Computed values

## hydrogen-terminated germanium (100) (2×1, one hydrogen per dimer atom) compared to amorphous SiO₂ with 4.1 OH groups per square nanometer, initial uptake of tricarbonyl(trimethylenemethane)ruthenium with no inhibitor, precursor pressure of 10 Pa
transition-state theory on rev-vdW-DF2//r²SCAN+rVV10 (no better than guessing on published processes) results
remark: this method missed its lab check on sticking probabilities; first steps on ideal surfaces, not a film's selectivity; one patch of a glass that a learned potential made; the limits are for a further step that takes 1 s or no time; the reference surface relaxed to a lower form; the slab has a lower form; this approach missed its lab check on selectivity
lower limit of log10 of the uptake rate on H-terminated Ge over that on SiO2 (250 °C): -4.8
lower limit of log10 of the uptake rate on H-terminated Ge over that on SiO2 (350 °C): -3.8
upper limit of log10 of the uptake rate on H-terminated Ge over that on SiO2 (250 °C): -2.4
upper limit of log10 of the uptake rate on H-terminated Ge over that on SiO2 (350 °C): 0.2